Relaxed structures from a DFT study of interstitial N in Al4Sb3As (P-43m)

They can include metastable forms and reference structures, such as a clean host or a free molecule. Learned potentials proposed many of the starting structures, and made any amorphous part.

A periodic cell (Al48As12NSb36, charge -3), relaxed in r2SCAN+rVV10:
97
Lattice="6.0351 12.0703 6.0351 6.0351 6.0351 -12.0703 -6.0351 12.0703 -6.0351" pbc="T T T"
Sb 0.016 15.088 -15.093
Sb 3.009 18.092 -14.872
Al 4.61 19.563 -13.451
Al 1.415 16.633 -13.427
As 0.041 12.079 -12.091
As 5.995 12.1 -12.07
Sb -3.002 15.109 -12.071
Sb 2.994 21.139 -12.059
As 6.005 24.111 -12.078
Sb 3.033 9.06 -12.049
Sb 2.997 15.035 -12.039
As -0.048 18.093 -12.036
Al 4.669 10.567 -10.568
Al 4.577 16.639 -10.64
Al 1.439 19.533 -10.628
Al 4.569 22.681 -10.615
Al 7.461 25.506 -10.603
Al 1.389 13.557 -10.535
Al -1.416 16.611 -10.539
Sb 6.218 8.902 -9.202
Sb 3.031 12.043 -9.088
Sb 6.035 15.076 -9.058
Sb 2.997 18.064 -9.06
Sb 6.044 21.111 -9.053
Sb 3.025 6.056 -9.03
Sb -0.003 9.05 -9.048
Sb 9.059 12.102 -9.007
Sb 3.016 24.145 -9.04
Sb -0.188 14.935 -8.9
Al 7.431 10.567 -7.55
Al 4.667 7.539 -7.532
Al 1.494 10.611 -7.486
Al 4.575 13.491 -7.498
Al 1.368 16.593 -7.541
Al 7.494 16.643 -7.486
Al 4.579 19.516 -7.511
Al 10.602 19.543 -7.477
Al 1.448 22.679 -7.479
Al 7.508 22.679 -7.474
Al 4.599 25.597 -7.477
Al -1.87 13.161 -7.126
As 6.032 12.044 -6.051
Sb 3.014 15.09 -6.071
Sb 3.028 21.085 -6.055
As 0.034 6.006 -6.02
Sb 3.029 9.011 -6.049
N -3.011 12.078 -6.036
As 0.122 12.06 -6.047
Sb 9.056 15.065 -6.034
Sb -3.02 15.303 -6.036
As 0.04 18.136 -6.039
As 6.048 18.1 -6.042
As 11.958 18.091 -6.028
Al -1.878 10.988 -4.954
Al -4.155 13.156 -4.946
Al 4.63 22.669 -4.666
Al 4.57 10.609 -4.603
Al 1.473 13.512 -4.596
Al 7.472 13.496 -4.604
Al 4.587 16.637 -4.618
Al -1.424 16.743 -4.572
Al 10.592 16.654 -4.573
Al 7.493 19.555 -4.581
Al 1.385 7.558 -4.539
Al 1.406 19.613 -4.538
Sb -0.183 9.196 -3.163
Sb 3.027 24.127 -3.233
Sb 2.998 6.068 -3.052
Sb 3.015 18.081 -3.057
Sb 0.018 3.002 -3.005
Sb -2.994 6.013 -2.994
Sb 6.027 9.046 -3.02
Sb 3.003 12.042 -3.011
Sb -0.017 15.075 -3.033
Sb 6.038 15.08 -3.023
Sb 0.183 21.265 -2.876
Al 1.418 4.672 -1.46
Al -1.409 7.551 -1.493
Al 1.383 10.543 -1.507
Al 4.574 13.493 -1.464
Al 1.442 16.643 -1.461
Al 7.503 16.656 -1.45
Al 4.619 19.468 -1.469
Al -1.38 19.621 -1.498
Al 4.572 7.472 -1.441
Al 1.889 23.054 -1.08
Sb 3.015 9.064 -0.001
As 0.029 12.048 0.013
As 6.004 12.046 -0.015
Sb 3.021 15.078 -0.003
Sb 3.024 20.902 0
Al 1.46 7.469 1.438
Al 7.458 13.524 1.38
Al 4.649 10.538 1.5
Al 1.464 13.491 1.454
Al 4.603 16.641 1.455
Sb 3.037 12.041 3.004

A periodic cell (Al48As12NSb36, charge -1), relaxed in r2SCAN+rVV10 with forces of up to 0.13 eV/Å left:
97
Lattice="6.0351 12.0703 6.0351 6.0351 6.0351 -12.0703 -6.0351 12.0703 -6.0351" pbc="T T T"
Al 1.198 19.378 -16.369
Sb -0.005 15.091 -15.084
Al 1.49 16.62 -13.498
Sb 3.037 9.053 -12.058
As -0.01 12.068 -12.052
As 6.021 18.114 -12.063
Sb 2.978 21.123 -12.117
As 6.027 24.139 -12.071
As 6.016 30.121 -12.08
Sb 2.995 15.041 -12.032
As 0.031 18.022 -12.039
Al 4.552 10.834 -10.796
Al 1.357 13.556 -10.559
Al -1.467 16.651 -10.605
Al 4.567 16.654 -10.63
Al 1.426 19.546 -10.641
Al 7.469 19.556 -10.613
Al 4.554 22.681 -10.645
Al 7.471 25.591 -10.622
Sb 2.977 12.128 -9.067
Sb 6.031 15.101 -9.059
Sb 3.005 18.114 -9.059
Sb 6.018 21.137 -9.053
Sb 3.012 24.144 -9.05
Sb 9.035 24.138 -9.055
N 6.085 7.71 -9.019
Sb 0.006 9.058 -9.036
Sb -3.016 12.083 -9.033
Sb -0.101 15.098 -8.967
Sb 9.046 18.113 -9.043
Sb 5.624 9.727 -8.744
Al 4.862 7.272 -7.745
Al 1.535 10.563 -7.465
Al 4.577 13.543 -7.479
Al 1.426 16.671 -7.484
Al 7.482 16.655 -7.477
Al 10.635 19.537 -7.467
Al 4.576 19.557 -7.482
Al 1.44 22.683 -7.49
Al 7.483 22.687 -7.465
Al 4.586 25.584 -7.477
Al 7.551 10.822 -7.422
Al -1.551 13.534 -7.358
Sb 3.152 8.871 -6.165
As 0.026 12.054 -6.062
As -0.016 6.038 -5.999
As 6.029 12.163 -5.962
Sb 3.005 15.11 -6.032
Sb 9.038 15.059 -6.042
As -0.036 18.089 -6.032
As 6.04 18.12 -6.038
Sb 3.004 21.12 -6.022
Sb -3.23 15.001 -5.823
Al 4.568 10.566 -4.668
Al 1.484 7.5 -4.605
Al -1.405 10.612 -4.617
Al 1.439 13.514 -4.595
Al -1.506 16.625 -4.595
Al 10.586 16.631 -4.606
Al 4.585 16.674 -4.589
Al 1.424 19.538 -4.591
Al 7.488 19.559 -4.568
Al 4.581 22.691 -4.565
Al 7.464 13.571 -4.524
Sb 3.021 12.037 -3.067
Sb -0.002 3.013 -3.012
Sb 2.996 6.014 -3.004
Sb 0.025 9.067 -3.048
Sb 6.02 9.051 -3.028
Sb -2.96 11.996 -3.014
Sb -0.012 15.088 -3.029
Sb 6.002 15.121 -2.975
Sb 3.01 18.111 -3.016
Sb 9.005 18.05 -3.029
Sb -2.96 18.185 -3.038
Sb 0.021 21.15 -3.031
Al -1.463 7.54 -1.506
Al 4.57 7.479 -1.457
Al 1.434 10.646 -1.461
Al -1.459 13.51 -1.465
Al 4.562 13.491 -1.468
Al 1.437 16.655 -1.454
Al -1.41 19.59 -1.456
Al 1.46 4.555 -1.416
Al 7.455 16.667 -1.41
Al 4.593 19.546 -1.442
Al 1.457 22.691 -1.446
As 0.034 6.143 -0.117
Sb 3.018 9.085 -0.019
As 6.029 12.068 -0.009
Sb 3.004 15.073 -0.01
Sb 9.04 15.081 0.005
Sb 3.023 21.116 -0.001
Al 1.453 7.517 1.429
Al 4.582 10.636 1.448
Al 7.476 13.51 1.452
Al 4.572 16.644 1.453

A periodic cell (Al48As12NSb36, charge +1), relaxed in r2SCAN+rVV10:
97
Lattice="6.0351 12.0703 6.0351 6.0351 6.0351 -12.0703 -6.0351 12.0703 -6.0351" pbc="T T T"
Sb 3.025 12.104 -15.07
Sb 3.006 24.118 -15.027
Al 1.376 16.631 -13.613
Al 4.591 13.542 -13.483
Al 4.577 19.502 -13.505
Sb 3.023 9.075 -12.079
Sb 3.011 15.128 -12.066
As -0.007 18.079 -12.092
Sb 3.012 21.076 -12.062
As 6.053 12.118 -12.016
As 6.02 18.072 -12.033
Al 4.582 10.646 -10.623
Al 1.436 13.543 -10.646
Al -1.458 16.655 -10.629
Al 1.442 19.502 -10.622
Al 7.469 19.537 -10.62
Al 4.606 22.623 -10.636
Al 7.487 25.607 -10.613
Al 7.492 13.57 -10.544
Al 4.642 16.624 -10.511
Sb 5.851 27.23 -9.283
Sb 2.998 6.073 -9.063
Sb 6.015 9.046 -9.069
Sb -0.024 9.137 -9.059
Sb -3.018 12.115 -9.053
Sb 3.012 12.104 -9.072
Sb -0.002 15.102 -9.052
Sb -0.011 21.077 -9.052
Sb 3.022 24.111 -9.095
Sb 3.019 18.096 -9.019
Sb 6.051 21.114 -9.03
Sb 6.216 15.154 -8.821
Al 4.576 25.646 -7.562
Al 4.586 7.474 -7.483
Al 7.456 10.552 -7.457
Al 1.441 10.667 -7.483
Al -1.444 13.548 -7.469
Al 4.58 13.533 -7.485
Al 1.438 16.657 -7.46
Al 4.587 19.56 -7.469
Al 1.424 22.661 -7.489
Al 7.488 22.718 -7.483
Al 7.741 16.843 -7.169
Sb 2.936 8.993 -6.073
As 5.846 11.88 -6.067
As 6.018 24.194 -6.091
Sb -3.014 9.056 -6.039
As -0.007 12.087 -6.026
Sb 9.06 14.215 -6.034
Sb -3.018 15.124 -6.013
Sb 3.01 15.085 -6.022
N 9.061 16.223 -6.041
As -0.002 18.108 -6.003
As 6.025 18.171 -5.978
Sb 3.03 21.148 -6.036
Al 10.379 16.849 -4.912
Al 1.4 7.448 -4.595
Al 4.459 10.487 -4.554
Al -1.444 10.62 -4.59
Al -4.583 13.534 -4.591
Al 1.449 13.504 -4.58
Al -1.413 16.641 -4.555
Al 4.58 16.675 -4.607
Al 1.457 19.568 -4.587
Al 7.463 19.633 -4.55
Al 4.58 22.764 -4.616
Al 7.141 13.244 -4.518
Sb 0.03 3.104 -3.032
Sb 3.018 6.049 -3.028
Sb -0.005 9.049 -3.014
Sb 3 12.045 -2.996
Sb -3.032 12.058 -3.038
Sb 0.007 15.047 -2.992
Sb 6.017 15.095 -3.031
Sb 3.03 18.112 -3.025
Sb 0.019 21.148 -3
Al 1.569 16.541 -1.473
Al 7.501 16.658 -1.468
Al -1.096 19.285 -1.518
Al 4.593 19.584 -1.472
Al 1.462 4.643 -1.417
Al 4.58 7.465 -1.427
Al 1.432 10.608 -1.421
Al 4.612 13.47 -1.446
Al 1.477 22.724 -1.441
As 0.03 0.077 -0.063
Sb 3.02 9.046 0.018
As 6.058 12.048 0.011
Sb 3.079 15.018 0.03
Sb 9.048 15.086 -0.018
As 0.182 17.919 0.046
As 6.012 18.095 -0.044
Al 4.577 16.69 1.436
Al 4.569 10.625 1.457
Al 7.476 13.545 1.45
Sb 3.04 12.111 3.019
Al 4.621 13.597 4.537

A periodic cell (Al48As12NSb36, atomic moments summing to 0.5 μB), relaxed in r2SCAN+rVV10:
97
Lattice="6.0351 12.0703 6.0351 6.0351 6.0351 -12.0703 -6.0351 12.0703 -6.0351" pbc="T T T"
Sb 2.998 12.12 -15.085
Sb 2.995 18.098 -15.106
Al 1.365 16.625 -13.614
Al 4.581 13.54 -13.495
Al 4.574 19.513 -13.512
Sb 3.015 9.078 -12.077
Sb 3.01 15.131 -12.074
As -0.007 18.088 -12.09
Sb 3.013 21.092 -12.067
As 6.045 12.121 -12.025
As 6.026 18.082 -12.049
Al 4.582 10.647 -10.624
Al 1.445 13.54 -10.646
Al -1.459 16.658 -10.632
Al 1.452 19.509 -10.625
Al 4.588 22.656 -10.629
Al 7.444 25.625 -10.623
Al 7.499 13.558 -10.54
Al 4.659 16.614 -10.53
Sb 5.829 27.253 -9.274
Sb -0.023 9.147 -9.051
Sb 6.022 9.058 -9.062
Sb 3.032 12.119 -9.061
Sb 0 15.1 -9.058
Sb 2.992 6.104 -9.028
Sb 3.033 18.089 -9.038
Sb 0 21.077 -9.046
Sb 6.042 21.126 -9.045
Sb 2.998 24.065 -9.027
Sb 6.235 15.177 -8.831
Al 4.565 25.637 -7.566
Al 4.587 7.498 -7.468
Al 7.475 10.585 -7.473
Al 1.455 10.674 -7.481
Al -1.45 13.521 -7.502
Al 4.623 13.544 -7.476
Al 1.451 16.656 -7.472
Al 4.582 19.566 -7.479
Al 7.481 22.72 -7.488
Al 1.433 22.637 -7.45
Al 7.752 16.887 -7.196
Sb 9.01 14.329 -6.086
Sb -3.021 15.086 -6.065
As 6.017 24.194 -6.085
Sb 2.959 9.026 -6.049
As 5.916 11.935 -6.036
As -0.006 12.088 -6.03
Sb 3.023 15.087 -6.028
N 9.064 16.358 -6.047
As 0.004 18.097 -6.016
As 6.019 18.186 -5.986
Sb 3.02 21.108 -6.012
Al 10.357 16.878 -4.875
Al 1.41 7.47 -4.59
Al 4.51 10.523 -4.557
Al -1.453 10.627 -4.594
Al -4.584 13.543 -4.598
Al 1.459 13.508 -4.584
Al -1.426 16.597 -4.614
Al 4.588 16.683 -4.604
Al 1.445 19.552 -4.566
Al 4.572 22.748 -4.625
Al 7.252 13.287 -4.47
Al 7.457 19.634 -4.543
Sb 0.013 3.11 -3.036
Sb 3.017 6.051 -3.027
Sb -0.009 9.061 -3.013
Sb 3.018 12.056 -3.003
Sb 0.005 15.048 -3.007
Sb 6.026 15.111 -3.021
Sb -3 18.022 -3.045
Sb 3.025 18.105 -3.012
Sb -0.003 21.147 -3.005
Sb 3.001 24.162 -3.037
Al -1.22 19.313 -1.559
Al 1.524 16.573 -1.465
Al 7.49 16.68 -1.453
Al 4.583 19.595 -1.47
Al 1.453 4.642 -1.426
Al 4.584 7.466 -1.43
Al 1.446 10.618 -1.43
Al 4.612 13.494 -1.446
Al 1.448 22.726 -1.442
As 0.019 0.086 -0.05
Sb 3.019 9.045 0.016
As 6.05 12.056 0.011
Sb 3.062 15.05 0.011
Sb 9.045 15.092 -0.02
As 0.116 17.977 0.017
As 6.008 18.12 -0.028
Sb 3.004 21.135 -0.005
Al 1.433 13.526 1.43
Al 7.468 13.552 1.448
Al 4.562 16.705 1.435
Al 4.566 10.636 1.453
Sb 3.036 12.141 2.987
Al 4.612 13.597 4.536

A periodic cell (Al48As12NSb36, charge -1), relaxed in r2SCAN+rVV10 with forces of up to 0.17 eV/Å left:
97
Lattice="6.0351 12.0703 6.0351 6.0351 6.0351 -12.0703 -6.0351 12.0703 -6.0351" pbc="T T T"
Sb 0.011 15.098 -15.083
Sb 3.063 18.111 -15.037
Al 4.564 13.491 -13.538
Al 1.475 16.642 -13.493
Sb 3.017 9.053 -12.067
As 6.036 12.066 -12.065
Sb 2.946 14.976 -12.065
As 0.012 18.094 -12.066
As 6.032 24.154 -12.067
N 5.892 16.906 -12.039
Sb 2.948 21.2 -12.049
Al 4.718 16.422 -10.765
Al 4.593 10.618 -10.616
Al 1.402 13.472 -10.587
Al -1.439 16.651 -10.616
Al 1.487 19.519 -10.616
Al 4.576 22.719 -10.614
Al 7.489 25.587 -10.615
Al 7.554 19.77 -10.533
Sb 3.161 18.017 -9.197
Sb 6.041 9.043 -9.05
Sb 0.003 9.055 -9.053
Sb 9.023 18.114 -9.072
Sb 0.023 21.11 -9.077
Sb 3.013 12.052 -9.033
Sb 6.041 14.998 -8.989
Sb 0.004 15.09 -9.034
Sb 6.007 21.202 -8.976
Sb 3.005 24.167 -9.047
Al 4.592 7.47 -7.481
Al 1.453 10.605 -7.461
Al 7.448 10.661 -7.485
Al -1.439 13.507 -7.47
Al 1.533 16.666 -7.545
Al 7.463 16.651 -7.496
Al 4.577 19.516 -7.52
Al 10.611 19.544 -7.491
Al 1.435 22.695 -7.49
Al 4.585 25.601 -7.477
Al 4.567 13.494 -7.435
Al 7.472 22.729 -7.433
As 0.037 6.061 -6.051
As 0.053 18.132 -6.118
Sb 3.007 21.099 -6.068
Sb 3.012 3.023 -6.03
Sb -3.015 9.065 -6.02
Sb 3.05 9.052 -6.027
As -6.026 12.079 -6.031
As 0.011 12.063 -6.016
As 6.023 12.077 -6.013
Sb -3.011 15.081 -6.03
Sb 2.998 15.07 -6.008
Sb 9.052 15.097 -6.046
As 6.029 18.1 -6.036
As 5.995 24.138 -6.003
Al -1.403 16.707 -4.677
Al 1.477 7.484 -4.594
Al -1.426 10.615 -4.561
Al 4.582 10.646 -4.555
Al -4.558 13.501 -4.559
Al 7.471 13.538 -4.59
Al 4.579 16.654 -4.587
Al 10.631 16.654 -4.595
Al 7.481 19.547 -4.587
Al 1.438 19.564 -4.6
Al 4.561 22.661 -4.595
Al 1.481 13.46 -4.518
Sb 0.026 15.18 -3.104
Sb 3.025 6.025 -3.014
Sb -0.002 8.999 -3.035
Sb 5.993 15.063 -3.008
Sb -2.988 18.067 -3.032
Sb 3.02 18.132 -3.025
Sb 9.052 18.09 -3.022
Sb -0.013 21.132 -3.021
Sb 3.017 24.134 -3.019
Sb 2.916 11.892 -2.921
Al 4.598 7.502 -1.471
Al 4.507 13.455 -1.481
Al -1.503 13.751 -1.515
Al 7.467 16.638 -1.461
Al 1.45 16.684 -1.454
Al -1.457 19.549 -1.458
Al 1.448 4.579 -1.44
Al 4.59 19.567 -1.444
Al 1.446 22.689 -1.445
Al 1.173 10.498 -1.193
As 0.317 12.695 -0.299
Sb 3.026 9.021 0.003
As 6.017 12.069 -0.008
Sb 3.086 15.169 -0.021
Al 4.565 10.62 1.432
Al 7.474 13.509 1.442
Al 4.637 16.7 1.431
Al 1.475 7.46 1.473
Sb 6.032 15.087 3.014
Sb 3.009 18.072 3.009

A periodic cell (Al48As12NSb36, charge -1), relaxed in r2SCAN+rVV10 with forces of up to 0.22 eV/Å left:
97
Lattice="6.0351 12.0703 6.0351 6.0351 6.0351 -12.0703 -6.0351 12.0703 -6.0351" pbc="T T T"
Sb 0.003 15.104 -15.106
Sb 3.016 24.12 -15.063
Al 1.447 16.666 -13.523
Al 4.589 19.539 -13.505
As 0.138 12.173 -12.123
Sb 3.062 15.099 -12.112
As 0.003 18.111 -12.065
Sb 3.021 21.107 -12.056
As 6.051 18.109 -12.049
As 5.999 24.13 -12.042
Al 4.621 16.627 -10.652
Al 4.591 10.609 -10.63
Al 1.526 13.571 -10.631
Al -1.441 16.656 -10.624
Al 1.467 19.534 -10.6
Al 4.59 22.656 -10.573
Al 7.378 19.569 -10.487
Sb 6.031 9.017 -9.066
Sb 3.032 12.06 -9.052
Sb -0.013 15.039 -9.075
Sb 3.016 18.008 -9.11
Sb 3.032 24.199 -9.111
Sb -2.992 12.112 -9.037
Sb 6.041 15.063 -9.042
Sb 0.064 21.11 -8.978
Sb 5.822 21.038 -8.835
Al 4.576 7.473 -7.485
Al 1.459 10.611 -7.484
Al 7.48 10.595 -7.482
Al 4.588 13.502 -7.463
Al 1.422 16.612 -7.526
Al 7.476 16.668 -7.489
Al 7.465 22.659 -7.512
Al 1.382 22.903 -7.516
Al 4.598 25.613 -7.494
Al -1.459 13.538 -7.45
Al 4.283 19.382 -7.244
N 2.887 19.789 -6.194
Sb 9.034 15.105 -6.052
As -0.038 17.999 -6.059
Sb 3.017 3.026 -6.037
Sb 3.044 9.061 -6.014
As 6.041 12.043 -6.025
As -0.002 12.054 -6.037
Sb -3.044 15.086 -6.015
Sb 3.016 15.083 -6.03
As 6.03 18.064 -6.014
Sb 9.051 21.11 -6.042
Sb 2.716 21.795 -5.593
Al 1.695 19.345 -4.889
Al 1.454 7.484 -4.596
Al -1.459 10.608 -4.595
Al -4.607 13.476 -4.624
Al 1.451 13.5 -4.59
Al 7.473 13.545 -4.614
Al -1.467 16.626 -4.565
Al 10.617 16.663 -4.617
Al 7.468 19.541 -4.606
Al 4.794 22.893 -4.566
Al 4.632 10.596 -4.531
Al 4.606 16.628 -4.549
Sb 0.102 20.918 -3.155
Sb -0.011 3.028 -3.018
Sb 3.029 6.042 -3.021
Sb -0.001 9.042 -3.02
Sb -3.019 12.068 -3.024
Sb 3.015 12.051 -3.007
Sb 6.013 15.04 -2.974
Sb 0.005 15.065 -3.004
Sb 3.021 18.062 -2.985
Sb 9.047 18.101 -3.031
Sb 6.04 21.124 -3.028
Al 1.426 22.615 -1.57
Al 1.45 4.593 -1.456
Al -1.452 7.451 -1.472
Al 7.475 16.656 -1.462
Al -1.439 19.574 -1.454
Al 4.564 19.562 -1.467
Al 4.605 7.462 -1.42
Al 1.451 10.612 -1.43
Al 4.47 13.572 -1.389
Al 1.411 16.674 -1.421
As 0.009 24.089 -0.064
As 0.005 6.027 -0.002
Sb 3.027 9.04 0.014
As 5.938 12.165 0.015
As 6.035 18.118 -0.021
Sb 3.001 21.125 -0.019
Sb 2.901 15.11 0.09
Al 7.475 13.537 1.448
Al 4.582 16.667 1.425
Al 1.44 19.55 1.43
Al 1.459 7.466 1.457
Al 4.646 10.571 1.474
Sb 3.03 12.045 3.005
Sb 3.003 18.084 2.995
Al 4.58 13.507 4.575

A periodic cell (Al24As6NSb18, charge -1), relaxed in r2SCAN+rVV10 with forces of up to 0.22 eV/Å left:
49
Lattice="-6.0351 -6.0351 6.0351 -6.0351 6.0351 6.0351 -6.0351 0 -12.0703" pbc="T T T"
Al -7.257 -1.025 -10.799
Sb -9.01 0.017 -9.082
Al -7.407 1.385 -7.474
Sb -9.154 -3.083 -6.007
As -6.01 -0.08 -6.02
Sb -8.911 2.908 -5.984
N -12.431 -5.415 -5.464
Al -13.449 -1.417 -4.651
Al -10.954 -4.609 -4.639
Al -7.539 -1.489 -4.581
Al -10.657 1.476 -4.586
Al -4.621 1.405 -4.54
Sb -12.101 3.164 -3.124
Sb -6.057 -3.016 -2.994
Sb -9.066 0.029 -3.006
Sb -12.085 -2.938 -2.95
Sb -3 0.115 -2.898
Al -16.185 -1.746 -1.764
Al -13.521 1.558 -1.502
Al -10.581 4.546 -1.459
Al -4.546 -1.482 -1.441
Al -10.609 -1.405 -1.398
Al -7.468 1.437 -1.406
As -6.052 -0.086 0.017
As -12.088 0.072 -0.019
Sb -9.034 3.021 0.04
Sb -9.089 -3.025 0.051
Al -4.582 1.389 1.397
Al -13.526 -1.384 1.454
Al -10.639 1.465 1.467
Al -7.529 4.652 1.524
Al -7.493 -1.507 1.556
Sb -15.209 0.048 2.935
Sb -6.034 2.943 2.935
Sb -12.092 -2.988 3.033
Sb -9.063 0.032 3.061
Sb -6.072 -3.125 3.159
Al -4.535 -1.457 4.526
Al -10.632 -1.438 4.615
Al -13.598 1.452 4.559
Al -7.51 1.519 4.654
Al -7.284 -4.724 4.994
As -6.147 5.148 5.125
As -12.138 -0.001 6.024
As -5.977 0.012 5.968
Sb -9.052 -3.003 6.055
Sb -9.031 3.099 6.176
Al -10.689 1.477 7.455
Sb -8.937 0.084 8.912

A periodic cell (Al48As12NSb36, charge +1), relaxed in r2SCAN+rVV10:
97
Lattice="6.0351 12.0703 6.0351 6.0351 6.0351 -12.0703 -6.0351 12.0703 -6.0351" pbc="T T T"
Al 1.508 19.569 -16.577
Sb 0.037 15.075 -15.103
Sb 3.084 18.335 -14.81
Al 1.462 16.657 -13.51
Al 4.852 19.811 -13.18
Sb 3.051 9.037 -12.074
Sb 3.023 15.083 -12.062
As -0.183 17.93 -12.107
Sb 2.228 21.048 -12.135
As 6.045 12.057 -12.05
N 4.235 21.105 -12.04
Al 4.819 22.445 -10.931
Al 4.556 10.652 -10.614
Al 1.417 13.521 -10.647
Al -1.578 16.492 -10.645
Al 4.628 16.635 -10.637
Al 1.204 19.209 -10.553
Sb 3.104 23.917 -9.309
Sb 0.021 9.067 -9.063
Sb -2.997 12.065 -9.056
Sb 2.981 12.097 -9.05
Sb -0.015 15.079 -9.051
Sb 6.078 15.09 -9.059
Sb 3.057 18.087 -9.069
Sb 5.994 9.048 -9.031
Sb 6.12 21.104 -9.047
Al 7.261 10.91 -7.576
Al 1.514 22.661 -7.566
Al 4.589 25.466 -7.634
Al 4.521 7.461 -7.478
Al 1.423 10.643 -7.47
Al -1.446 13.514 -7.467
Al 4.508 13.621 -7.518
Al 1.426 16.676 -7.496
Al 7.537 16.656 -7.494
Al 4.619 19.573 -7.504
Al 7.521 22.699 -7.475
Sb 2.978 27.009 -6.15
As 6.068 18.105 -6.072
Sb 3.036 21.115 -6.056
As 6.03 24.128 -6.07
As 0.019 6.03 -6.025
Sb 2.984 9.052 -6.036
As -5.965 12.078 -5.974
As -0.007 12.087 -5.997
As 5.897 12.211 -6.015
Sb -3.009 15.089 -6.016
Sb 9.092 15.082 -6.038
Sb 2.99 15.16 -6.02
As 0.011 18.112 -6.025
Sb -2.947 9.143 -5.945
Al 1.433 7.484 -4.568
Al 4.548 10.629 -4.614
Al 1.476 13.518 -4.593
Al 7.528 13.498 -4.6
Al -1.421 16.633 -4.581
Al 4.644 16.673 -4.6
Al 10.659 16.652 -4.584
Al 1.493 19.545 -4.584
Al 7.49 19.555 -4.602
Al 4.597 22.69 -4.601
Al -1.441 10.754 -4.425
Sb 6.021 9.038 -3.069
Sb -2.975 6.03 -3.008
Sb 2.998 5.99 -3.035
Sb 0.012 9.071 -2.979
Sb 3.032 12.073 -3.007
Sb 0.076 15.111 -3.021
Sb 6.064 15.063 -3.038
Sb -2.958 18.115 -2.998
Sb 9.041 18.08 -3.042
Sb 3.116 18.153 -3.018
Sb 0.072 21.121 -3.003
Al 4.585 7.426 -1.468
Al 4.623 13.505 -1.454
Al 7.481 16.64 -1.454
Al 1.556 16.687 -1.487
Al 1.442 4.567 -1.434
Al -1.429 7.484 -1.429
Al 1.497 10.608 -1.429
Al -1.378 19.566 -1.433
Al 4.633 19.613 -1.398
Al 1.499 22.702 -1.412
As 6.071 12.01 -0.06
Sb 3.064 9.024 -0.005
Sb 3.058 15.075 -0.003
As 0.121 18.134 -0.043
As 0.113 12.035 0.073
Al 1.479 7.464 1.446
Al 4.66 10.578 1.431
Al 7.476 13.453 1.421
Al 1.522 19.569 1.45
Al 1.565 13.482 1.508
Al 4.615 16.643 1.453
Sb 3.137 12.03 3.043
Sb 6.07 15.062 3.003
Al 4.665 13.507 4.621

A periodic cell (Al24As6NSb18, atomic moments summing to 0.5 μB), relaxed in r2SCAN+rVV10 with forces of up to 0.25 eV/Å left:
49
Lattice="-6.0351 -6.0351 6.0351 -6.0351 6.0351 6.0351 -6.0351 0 -12.0703" pbc="T T T"
Al -10.602 -1.489 -7.498
Al -7.488 1.43 -7.515
As -11.966 0.012 -6.051
As -12.065 -6.002 -5.993
Sb -9.011 -3.021 -6.042
As -6.055 0.018 -6.034
Sb -9.012 3.009 -6.041
Al -10.587 -4.573 -4.58
Al -7.419 -1.488 -4.591
Al -13.398 -1.397 -4.586
Al -10.538 1.433 -4.57
Al -4.576 1.374 -4.535
Sb -12.039 3.015 -3.052
Sb -12.032 -3.026 -3.01
Sb -15.019 -0.05 -2.985
Sb -8.987 -0.049 -2.992
Sb -3.184 -0.117 -2.826
Al -7.61 1.742 -1.614
Al -13.47 1.464 -1.472
Al -10.669 4.643 -1.473
Al -10.572 -1.497 -1.416
Al -16.626 -1.392 -1.361
Al -4.776 -1.717 -1.242
As -11.997 0.03 -0.061
Sb -9.048 -3.143 0.004
N -5.972 -1.061 -0.008
As -6.028 0.79 0.025
Sb -9.106 3.152 0.018
Al -7.201 -1.694 1.208
Al -13.466 -1.395 1.347
Al -10.5 1.382 1.413
Al -7.512 4.662 1.509
Al -4.386 1.752 1.6
Sb -8.801 -0.118 2.808
Sb -11.999 -2.903 2.919
Sb -15.075 -0.05 2.966
Sb -3.008 -0.045 2.969
Sb -12.037 2.888 2.953
Sb -5.992 -3.14 3.051
Sb -6.026 3.14 3.101
Al -10.521 -1.376 4.511
Al -13.51 1.375 4.548
Al -7.4 1.367 4.513
Al -7.516 -4.65 4.595
Sb -8.925 -2.888 5.987
As -12.033 -0.014 6.026
Sb -8.972 2.873 6.009
Al -7.464 4.542 7.426
Al -10.552 1.374 7.505

A periodic cell (Al24As6NSb18, charge +1), relaxed in HSE06 with forces of up to 0.24 eV/Å left:
49
Lattice="-6.0351 -6.0351 6.0351 -6.0351 6.0351 6.0351 -6.0351 0 -12.0703" pbc="T T T"
Sb -9.008 0.086 -9.083
Al -10.391 -1.504 -7.509
Al -7.449 1.503 -7.494
As -6.029 0.026 -6.056
Sb -9.056 3.086 -6.104
Sb -8.88 -3.016 -5.98
As -11.866 -0.146 -6.038
Al -10.585 -4.504 -4.608
Al -10.597 1.509 -4.622
Al -4.611 1.503 -4.618
Al -7.353 -1.416 -4.477
Sb -12.246 3.117 -3.288
Sb -12.029 -2.962 -3.014
Sb -9.035 0.055 -3.039
Sb -3.053 0.086 -3.027
Sb -5.844 -2.922 -2.787
Al -10.735 4.621 -1.599
Al -13.453 1.517 -1.528
Al -7.509 1.53 -1.469
Al -10.587 -1.382 -1.448
Al -4.342 -1.223 -1.123
Sb -9.213 3.019 -0.093
Sb -9.04 -2.951 0.023
N -3.005 -1.859 -0.025
As -12.066 0.054 -0.021
As -6.065 0.151 0.042
Al -1.677 -1.226 1.09
Al -13.545 -1.385 1.403
Al -7.467 -1.357 1.436
Al -7.704 4.53 1.435
Al -10.674 1.511 1.487
Al -4.602 1.55 1.501
Sb -12.104 -2.963 2.969
Sb -5.983 -2.904 2.986
Sb -15.093 0.056 2.993
Sb -6.081 3.134 3.018
Sb -9.084 0.045 3.064
Al -7.463 -4.487 4.501
Al -7.12 1.22 4.486
Al -10.656 -1.468 4.59
Al -13.534 1.509 4.578
As -5.994 -5.882 5.954
Sb -9.051 -2.999 6.017
As -12.27 -0.148 5.995
Sb -9.056 2.175 6.015
Al -7.441 -1.467 7.437
Al -10.993 1.223 7.544
Sb -9.008 0.061 8.954
Al -10.627 -1.348 10.591
